Crystal, Space group, Case, Method, Remark, Result
GeSi5N8, I-4, +3% biaxial strain in the (100) plane, PBEsol, -, strain energy per atom 19.06 meV atom⁻¹; avg. in-plane stress (+ = tension) 10.39 GPa
BeTeO4, I-4, +3.6% shear strain between [100] and [001], CHGNet 0.3.0 (machine-learned potential), -, strain energy per atom 0.187 meV atom⁻¹; τ 0.147 GPa
AuCuSn8, C222, -0.8% uniaxial strain along [010], PBE, -, strain energy per atom 0.217 meV atom⁻¹; uniaxial stress (tension positive) -0.326 GPa
NaLiNb2O6, R3, "+1.6% biaxial strain in the (11-20) plane, other dimensions held", PBE, -, strain energy per atom 3.526 meV atom⁻¹; avg. in-plane stress (+ = tension) 3.032 GPa
Sn2GeTe3, P-3m1, +2.4% uniaxial strain along [1-100], PBE, -, strain energy per atom 3.252 meV atom⁻¹; uniaxial stress (tension positive) 1.250 GPa
Mn2AuZn, P4/mmm, +1.5% uniaxial strain along [110], SevenNet-0 (machine-learned potential), not the ground state, strain energy per atom 0.901 meV atom⁻¹; uniaxial stress (tension positive) 1.235 GPa
SiGe, P3m1, +3.6% uniaxial strain along [11-20], Tersoff (force field), -, strain energy per atom 12.18 meV atom⁻¹; uniaxial stress (tension positive) 5.102 GPa
LiScSTe, Pmm2, -2% biaxial strain in the (001) plane, PBE, -, strain energy per atom 6.961 meV atom⁻¹; avg. in-plane stress (+ = tension) -2.508 GPa
T′-phase praseodymium cuprate, -, -1% biaxial strain in the (001) plane, MACE-MPA-0 (machine-learned potential), -, strain energy per atom 2.857 meV atom⁻¹; avg. in-plane stress (+ = tension) -3.241 GPa
PbSnO2, R3m, +3% biaxial strain in the (0001) plane, LDA, -, strain energy per atom 10.88 meV atom⁻¹; avg. in-plane stress (+ = tension) 3.051 GPa
Al2NP, P3m1, -4.5% biaxial strain in the (0001) plane, r2SCAN, -, strain energy per atom 53.33 meV atom⁻¹; avg. in-plane stress (+ = tension) -13.14 GPa
rock-salt strontium telluride, -, -2.4% uniaxial strain along [001], SevenNet-0 (machine-learned potential), -, strain energy per atom 4.102 meV atom⁻¹; uniaxial stress (tension positive) -1.513 GPa
CdPSe3, -, "2D sheet, +1% biaxial strain in its plane", r2SCAN, doubtful, strain energy per atom 1.425 meV atom⁻¹; mean in-plane stress (σ_xx + σ_yy)/2 (negative in compression) 0.710 N/m
silicon carbide (SiC), P3m1, "+2.4% biaxial strain in the (10-10) plane, other dimensions held", PET-MAD-S 1.6 (machine-learned potential), -, strain energy per atom 18.89 meV atom⁻¹; avg. in-plane stress (+ = tension) 11.73 GPa
MgTiGeO5, Amm2, +3% biaxial strain in the (100) plane, rigid-ion Morse (force field), -, strain energy per atom 21.30 meV atom⁻¹; avg. in-plane stress (+ = tension) 9.592 GPa
Ce2Cl3Br3, Pm, -2.4% uniaxial strain along [010], PET-OMat-S (machine-learned potential), -, strain energy per atom 1.297 meV atom⁻¹; uniaxial stress (tension positive) -0.586 GPa